| Compound | Symmetry | System | Theory | Remark | Result |
|---|---|---|---|---|---|
| beta-gallia | C2/m | Fe–F complex (Fe_Ga–F_O), charge 0, spin 2, on the O site with 3 Ga at a mean 1.91 Å and the Ga site with 6 O at a mean 2.00 Å, about C1 symmetry, nucleus: Fe with 5 O at 1.98 to 2.19 Å and 1 F at 2.26 Å, part of the defect and with the most spin | DD-PBE0 on HSE06 geometries | transition-metal guests' couplings missed their lab check; the orbital term is left out, and may be large | isotropic ⁵⁷Fe hyperfine coupling a -19.7 MHz; axial ⁵⁷Fe hyperfine coupling b (A∥ = a + 2b) 5.91 MHz |
| amorphous indium-gallium oxide (2:1 In:Ga) | - | O atom (bonded to 1 In and 2 Ga; 3.36 Å from the defect) at an O vacancy holding one H (charge -1; as H on metal; the missing O was bonded to 1 In and 2 Ga; nearest metals Ga at 1.7 Å, Ga at 1.9 Å, In at 1.9 Å, In at 3.2 Å and In at 3.3 Å) | DFT (r2SCAN) | not checked against measurements; a learned potential made the glass; it may ionize in a larger cell; metals trap two of the electrons, and in HSE06 such forms are almost never as stable as charge +1; without the cell's charged background, about 0.2 eV higher per unit of positive charge; with the core hole its sign may differ | initial-state O 1s binding-energy shift (relative to its element's mean in the defect-free film) 0.03 eV; initial-state O 1s binding-energy shift (relative to the same atom without the defect) 0.03 eV |
| bare Pt(111) | - | ordered monolayer of the thiol C12H23F3S (R-SH → RS* + ½ H2, R = 12,12,12-trifluorododecyl), 5 molecules per nm², 1 per cell | optB88-vdW on rev-vdW-DF2 geometries | this kind of calculation missed its lab check; such changes were mostly too negative; noisy by about 0.05 eV | change in work function on coating -0.54 eV |
| amorphous mixed oxide of indium, gallium and zinc in the atomic proportions 2:2:1 | - | O atom (neighbours Ga at 1.95 Å (which has 5 O), Zn at 2.09 Å (5 O), In at 2.11 Å (5 O), In at 2.15 Å (6 O)), defect-free, quenched sample 6, 1 eV broadening, energy scale calibrated to ZnO's measured peak | r²SCAN with half a core hole | not checked against measurements; a learned potential made the glass | peak cross-section of the O K-edge absorption (1st of 2 peaks) 1.12 Mb; peak cross-section of the O K-edge absorption (2nd of 2 peaks) 1.28 Mb |
| orthorhombic titanium disilicide | Cmcm | iodine trapped by the silicon vacancy, the lowest of the inequivalent Si sites, I next to 4 Ti and 8 Si, including the vacancy's formation, I taken from I2 gas, removed Si referred to the pure element | RPBE on rescaled r²SCAN geometries | not checked against measurements | solution energy (without zero-point energy) 4.32 eV; solution energy (with zero-point energy from r2SCAN) 4.34 eV |
| elementary step HCN* → CH* + N* on N-covered Ir(111) with 3.9 preadsorbed N atoms per nm² | - | 1.03 nm² cell | harmonic transition-state theory on rev-vdW-DF2 | this method missed its lab check on clean surfaces' barriers; the barrier may be too high, as the path starts above the reactants' lowest state; the layer rearranges into a higher form than its reference, and a lower one may exist; any barrier to entering the layer is left out | log10 of the reaction probability per collision from the gas (300 °C, if the layer doesn't block it) -6.2 |
| cubic zinc(II) sulfide | - | Ruᵢ migration, path: the lowest for long-range travel, charge 0 | DFT (r2SCAN) | not checked against measurements | migration barrier 0.66 eV; migration volume (positive if pressure raises the barrier) 8.1 Å³; slope of the migration barrier with tensile biaxial strain in the (001) plane (minimum over orientations) -45 meV/%; slope of the migration barrier with tensile biaxial strain in the (001) plane (maximum over orientations) -6 meV/%; slope of the migration barrier with tensile strain under uniaxial stress along [110] (minimum over orientations) -47 meV/%; slope of the migration barrier with tensile strain under uniaxial stress along [110] (maximum over orientations) 11 meV/% |
| dimerized Si(100) (2×1) with a monolayer of H, one on each dimer atom | - | surface Si atom (bonded to H and 2 Si, and to O of the adsorbate; level with the adsorbate-free surface's top heavy atom) beside reacted MoOCl4 (split into Cl4Mo (on H) and O (on Si)), coverage 0.85 per nm² | PBEsol ΔSCF on r²SCAN+rVV10 geometries | its lab check passed, but had no case like this; other products may be lower | core-level Si 2p3/2 binding energy (from the vacuum level of the adsorbate-free surface, calibrated to one measured line) 105.23 eV; core-level Si 2p3/2 binding-energy shift (relative to the substrate's own line) 1.24 eV |
| bilayer of GaSe-type Ga2SeTe (Se-Ga-Ga-Te from the bottom) midway between AbbA BaaB and AbbA CbbC stacking | - | sites lettered from the bottom, anions in capitals | rev-vdW-DF2 | not checked against measurements | electrostatic potential step (vacuum above minus below) 673.4 mV |
| H-terminated diamond(100)-(2×1), one H per dimer atom, at an adsorbed HF density of 3.0 per nm² | - | removal of one surface atom as CH2(g), 1.01 nm² cell | HSE06//r²SCAN+rVV10 | not checked against measurements; a rebuilt layer, which a real surface needn't reach; an upper bound | removal energy (at the easiest site found, with any ligands taken from the surface) 6.17 eV |
| fifth transition state in the aqueous cleavage of the Ge-O bond of Ge(OH)3-OSiH3 (a cluster model of SiGe's oxide) by oxalic acid | - | 3 further explicit waters, etchant at 1 mol/L, associative path; at this point: H transfer | B3LYP-D4/C-PCM | - | Ge-O distance (bond to the leaving group) 1.937 Å; magnitude of the imaginary frequency 484 cm-1 |
| hydroxylated α-Al2O3(0001), with 5.1 terminal OH and 5.1 bridging OH per nm² | - | recoil ejection of Al(OH) from the surface, kick along the outward normal to the group Al(OH) as a whole, which has 3 Al-O bonds to the surface and whose Al lies 2.31 Å below the highest atom, 1.37 nm² cell at 0 K, one trajectory after a recoil of 14.98 eV | r²SCAN molecular dynamics | - | greatest force pulling the Al(OH) back 8.20 eV/Å; rise of the Al(OH) at the greatest force 1.01 Å; angle of its flight from the normal (as the Al(OH) comes clear) 17 degrees; kinetic energy of its lateral motion (as the Al(OH) comes clear) 0.06 eV; kinetic energy of its rotation and vibration (as the Al(OH) comes clear) 0.14 eV; kinetic energy of the slab (as the Al(OH) comes clear) 2.10 eV |
| baddeleyite-type hafnium dioxide | - | La–In complex (La_Hf–In_Hf), charge -1, spin 1/2, about C1 symmetry, nucleus: Hf with 7 O at 2.01 to 2.34 Å, 2.17 Å from the atom with the most spin | DD-PBE0 on HSE06 geometries | this charge is never the stable one; the isotropic part lacks core polarization | isotropic ¹⁷⁷Hf hyperfine coupling a -24.5 MHz; axial ¹⁷⁷Hf hyperfine coupling b (A∥ = a + 2b) -0.80 MHz |
| Si₂H₆* + F* → SiH₃SiH₂* + HF* on Ru(0001) predosed to 11.8 F per nm² | - | 1.02 nm² cell | harmonic transition-state theory on optB88-vdW//rev-vdW-DF2 | the same calculation in rev-vdW-DF2 missed its lab check on clean surfaces' barriers; it may split as it lands; only an estimate, as no saddle converged | log10 of the forward rate constant in s⁻¹ (200 °C, per site at unit coverages) 4.5; log10 of the forward rate constant in s⁻¹ (300 °C, per site at unit coverages) 6.0; log10 of the forward rate constant in s⁻¹ (400 °C, per site at unit coverages) 7.1 |
| low-cristobalite SiO₂(101) (single-silanol coverage: 4.9 nm⁻²) | - | band of the skeletal bend at SiH bonded to two N and O (mixed with the skeletal bend at N bonded to two C, Hf and Si; one mode per cell) at the reacting site after the step Hf-O-H* + SiH(NMe2)3 → Hf-O-SiH(NMe2)2* + HNMe2 (earlier: HfCl4 binds at O-H and loses Cl as HCl, then H2O replaces the grafted group's Cl with OH, releasing HCl (three times)), 1.6 nm² cell | rev-vdW-DF2 | not checked against measurements; the product may have lower forms | infrared intensity (per cell, field normal to the surface) 14 km/mol |
| beta-silicon nitride | P6₃/m | Si-site Pb, neutral | DFT (r2SCAN) | - | distance from Pb to N (the 3 nearest N) 2.04 Å; stretching force constant between Pb and N (the 3 nearest N) 16.4 eV/Å²; distance from Pb to N (the 4th nearest N) 2.06 Å; stretching force constant between Pb and N (the 4th nearest N) 14.8 eV/Å² |
| ZrO₂(1̄11) (monoclinic, hydroxylated, bridging OH at 4.5 nm⁻²) | - | C atom (in C3H9NOZr; bonded to 2 H, N and C) of the adsorbed product of the step (O)2Zr(NEtMe)2* + H2O → (O)2Zr(NEtMe)(OH)* + HNEtMe (earlier: Zr(NEtMe)4 binds at O-H and loses NEtMe as HNEtMe, then the grafted group loses NEtMe as HNEtMe to another O-H), coverage 0.75 per nm² | r²SCAN on r²SCAN+rVV10 geometries | the product may have lower forms | Bader charge of C (ground state) 0.41 e; Bader charge of C (with the core hole, counting its charge) -0.71 e; adsorbate's gain of Bader electrons with the core hole (which overstates the charge transfer) 0.17 |
| gallium(III) arsenide | - | Ga–C complex (Ga_As–C_As), charge +1, Cs symmetry, local vibrational mode: the highest of 3 | DFT (r2SCAN) | the structure may be metastable in r2SCAN; the ground state's spin is unsure | isotope shift of the harmonic wavenumber (¹³C in place of ¹²C at the defect's C) -21.1 cm-1 |
| clean GaN(101̄0) but for one In atom in the closest like top site not directly bonded to the site | - | reaction NH3(g) + CH3* → NH2* + CH4(g) (exchange with a surface group; the molecule's H atom bonds to the surface group's C atom, and the rest of the molecule stays on the surface) at a surface Ga atom, a neighbouring N bears H, 1.32 nm² cell | ωB97M-V//r²SCAN+rVV10 | not checked against measurements; a higher saddle may lie on the way; the barrier may be largely the molecule's release from another site; the saddle may be that of another motion | activation barrier (from the adsorbed state) 1.47 eV; transition-state energy (relative to the separated reactants) -0.16 eV; reverse barrier (from an intermediate) 1.39 eV |
| subsurface N interstitial at the Sc-terminated ScSi(010) surface | - | axes c < a < b, the most weakly bound atom of an adsorbed layer of 5.2 N atoms/nm² (3 per cell), with the others left on the surface, most stable site up to 2.15 Å deep | rev-vdW-DF2 | - | vibrational frequency of N in the fixed host (lowest of three modes) 355 cm⁻¹; vibrational frequency of N in the fixed host (middle of three modes) 481 cm⁻¹; vibrational frequency of N in the fixed host (highest of three modes) 749 cm⁻¹ |
| the gas-phase reaction Ru(C2H5)Cp(CO)2 + Si(NH2)(OSiH3)3 → Ru(NHSi(OSiH3)3)Cp(CO)2 + C2H6 | - | second reactant: a molecular model of an amino group on oxide; surface modeled: silicon oxynitride | transition-state theory with Eckart tunneling on ωB97M-V//ωB97X-D3(BJ) | not checked against measurements | log10 of the rate constant in cm³ molecule⁻¹ s⁻¹ (100 °C, high-pressure limit) -45.2; log10 of the rate constant in cm³ molecule⁻¹ s⁻¹ (200 °C, high-pressure limit) -39.3; log10 of the rate constant in cm³ molecule⁻¹ s⁻¹ (300 °C, high-pressure limit) -35.5; log10 of the rate constant in cm³ molecule⁻¹ s⁻¹ (400 °C, high-pressure limit) -32.8 |
| InGaZnO₄ in the amorphous state | - | In atom (bonded to 6 O; 3.84 Å from the defect) at an O vacancy holding one H (charge -1; as H on metal; the missing O was bonded to 2 Ga and 1 Zn; nearest metals Ga at 1.5 Å, Ga at 1.5 Å, Zn at 2.0 Å, Zn at 3.8 Å and In at 3.8 Å) | HSE06 on r²SCAN geometries | such values missed their lab check, which had only other elements; a learned potential made the glass; metals trap two of the electrons, and in HSE06 such forms are almost never as stable as charge +1 | quadrupole coupling C_Q of ¹¹⁵In 270 MHz |
| AlF₂I on Al-terminated D0₂₃-ZrAl₃(110) | - | - | optB88-vdW//rev-vdW-DF2 | the same calculation in rev-vdW-DF2 missed its lab check | adsorption energy (negative if bound) -2.44 eV; formation energy (against Al(s), HF(g), HI(g) and H2(g)) -6.12 eV |
| a single Mn adatom on bare InAs(110) | - | - | HSE06+D3(BJ)//r²SCAN+rVV10 | the same calculation in r2SCAN+rVV10 missed its lab check on metal adatoms; the adatom is metastable, as it's lower once it enters or rearranges the surface | adsorption energy from the free atom (negative if bound) -2.077 eV |
| InF₃(011̄2) | - | ligand transfer F* + SiHCl(CH3)2 → H* + SiFCl(CH3)2, which hands H to a top In atom (originally bonded to 6 F), 1.17 nm² cell | RPBE//r²SCAN+rVV10 | not checked against measurements; other bonds change too | reaction energy (from the separated reactants to the separated products) -0.30 eV; reaction energy (from the separated reactants to the adsorbed products, before desorption) -0.32 eV; desorption energy of the gaseous product 0.01 eV |
| cubic niobium metal | Im3̄m | pair of substitutional tantalum (replacing niobium) and interstitial oxygen atoms, 108-site supercell, 3.69 Å apart, sharing 2 host neighbours, O beside 6 Nb | PBEsol on rescaled r²SCAN geometries | not checked against measurements | binding energy (positive if they attract) 0.003 eV |
| reaction Mo(cyclo[C(CH2)CHCHCHCHCH])(PhMe)* → Mo(PhMe)* + cyclo[C(CH2)CHCHCHCHCH]* on Mo(110) | - | - | harmonic transition-state theory on optB88-vdW//rev-vdW-DF2 | the same calculation in rev-vdW-DF2 missed its lab check on barriers; an adsorbate's ring lies on the surface, and has nearly left its metal | log10 of the forward rate constant in s⁻¹ (200 °C) 8.0; log10 of the forward rate constant in s⁻¹ (300 °C) 9.0; log10 of the forward rate constant in s⁻¹ (400 °C) 9.6; log10 of the backward rate constant in s⁻¹ (300 °C, per site at unit coverages) 3.1 |
| van der Waals heterostructure of monolayer HfSe₂ on polar monolayer Al₂Se₃ (α-In₂Se₃ structure) | - | 1×1 on 1×1 cells, the polar layer strained to fit, the polar layer's dipole away from HfSe2, which lies on its sixfold side | rev-vdW-DF2 | not checked against measurements; sensitive to the choice of valence shells | interlayer binding energy 19.02 meV/Å²; interlayer spacing between the facing atomic planes 3.090 Å |
| GaN(10-10), with one F on each top Ga and one H on each top N | - | O atom (in Cl2MoO2; bonded to Mo) of reacted MoO2Cl2 (turned into Cl2FMoO2 (with F from the slab, on F and Ga)), coverage 1.01 per nm² | r²SCAN+rVV10 | other products may be lower | bond length O-Mo 1.65 Å; height above the adsorbate-free surface's top heavy atom 2.8 Å |
| V-doped 4H-SiC (P6₃mc, 3.0×10²¹ cm⁻³, 6.25% of Si sites substituted) | - | periodic array of neutral dopants, site beside 4 C (quasi-cubic), at the undoped r2SCAN lattice, no spin-orbit coupling | LAK on r²SCAN geometries | not checked against measurements | mean energy of the lowest majority-spin V d level in the conduction band (above the valence band edge) 3.31 eV; bottom of the lowest majority-spin V d level in the conduction band (above the valence band edge) 2.74 eV; top of the lowest majority-spin V d level in the conduction band (above the valence band edge) 3.78 eV; filling of the lowest majority-spin V d level in the conduction band 0.0 %; share on V of the lowest majority-spin V d level in the conduction band 62 % |
| gaseous AsH2(tBu) | - | name: (tert-butyl)arsine | binary-encounter-Bethe (BEB) theory on G0W0 levels//ωB97X-D3(BJ) | this method missed its lab check | peak total electron-impact ionization cross section 16.8 Å² |
| WSi2 | I4/mmm | dissolved Sb, rich limits set by the pure elements or spontaneous vacancies, ignoring other compounds | PBEsol on r²SCAN geometries | not checked against measurements; may not be converged with the cell's size; this route is in doubt | equilibrium activation energy of diffusion as an interstitial, from its most stable site (W-rich) 9.64 eV; equilibrium activation energy of diffusion as an interstitial, from its most stable site (Si-rich) 8.97 eV |